Calculated properties

## 3C-carborundum in F-43m, point defect Sr_C, charge state +4, free-carrier scattering neglected
r2SCAN + T-matrix and Boltzmann transport results
remark: this method missed its lab check on dopants that give free carriers; the defect's scattering is probably a little low; rough, as it's largely extrapolated to long waves; rough, as an atom is too loosely held to be harmonic
lattice thermal conductivity (LTC) with 1 × 10^21 defects/cm^3 at T = 300 K: 36.0 W/m·K